Computed values

With r2SCAN meta-GGA, we obtain for Cs$_2$Au$_2$Hg in C2/c an electron occupation of the 5p subshell per cesium atom of 6.0, a DOS-weighted average of E − E$_{VBM}$ over occupied Cs 5p states of -10.00 eV, an electron occupation of the 5d subshell per gold atom of 9.9, a DOS-weighted average of E − E$_{VBM}$ over occupied Au 5d states of -3.67 eV, an electron occupation of the 5d subshell per mercury atom of 10 and a DOS-weighted average of E − E$_{VBM}$ over occupied Hg 5d states of -7.16 eV.